DFT results

Si diffusion along the Σ = 5 symmetrical [001] tilt boundary on the (210) plane in body-centred cubic W was studied in RPBE (remark: the same calculation in r2SCAN missed its lab check; may depend on the cell's width), where its migration barrier of the pair of substitutional Si and a vacancy on W sites (along [001]) equals 2.03 eV, its migration barrier of the pair of substitutional Si and a vacancy on W sites (along [1-20]) equals 3.11 eV and its migration barrier of the Si interstitial or interstitialcy (along [001]) equals 1.28 eV.